Cd2MgSTe2 [P3m1] by PBEsol => lowest optical phonon frequency at Γ (imaginary shown as negative) 27.40 cm^-1, direction-averaged lattice contribution to the thermal conductivity at 300 K 4.124 W m⁻¹ K⁻¹, phonon thermal conductivity perpendicular to the c-axis at 300 K 4.257 W m⁻¹ K⁻¹, κ_L along the c axis at 300 K 3.858 W m⁻¹ K⁻¹, average lattice thermal conductivity of the isotopically pure crystal at 300 K 4.195 W m⁻¹ K⁻¹
ZnSnBi2 [I-42d] by r2SCAN => cell volume per atom 34.7 Å³ per atom
orthorhombic AsF3 [Pna21], at 3 GPa by PET-MAD-S 1.6+D3(BJ) (machine-learned potential) => cell volume per atom 13.4 Å³ per atom
trigonal ordered Mg1.5Hg0.5MnS3 [P3m1] by HSE06 (remark: not the ground state) => ρ_calc 3.428 g/cm^3, avg. NN distance r_NN 2.460 angstrom, a-axis lattice constant 4.061 angstrom, lattice parameter c 19.53 angstrom, mean distance d_avg of the 4 nearest atoms from the Mn site 2.458 angstrom
rhombohedral Lu2SiS [R-3m], on the lattice of Sc2SiS by PBEsol (remark: without LO-TO splitting) => ω_max(Γ) 389 cm^-1
RbNaCdF6 [P312] by LDA (remark: doubtful: it relaxed to a cell whose proportions differ from the given one's by over 8%) => formation enthalpy -2.10 eV/atom
orthorhombic ordered Cd0.5Zn0.5S0.75Se0.25 [Cmm2], +1.2% uniaxial strain along [010] by LDA => calculated E_g^dir 1.006 eV
tetragonal NiGe2 [I4/mcm] by HSE06 => cell volume per atom 14.2 Å³ per atom